DFT results

| formula | space group | system | experimental value | method | lowest ω_opt(Γ) (< 0 if imaginary) [cm⁻¹] | orientationally averaged electronic relative permittivity εr,∞ | isotropically averaged refractive index n(λ → ∞) |
|---|---|---|---|---|---|---|---|
| SrTiO3 | Amm2 | at 6 GPa | SrTiO3 (Pm-3m) at ambient pressure: electronic permittivity 6.2 (from n squared); SrTiO3 (cubic, Pm-3m) at ambient pressure: refractive index 2.4082 (at 589 nm) | DFT-PBEsol | 86.15 | 6.307 | 2.511 |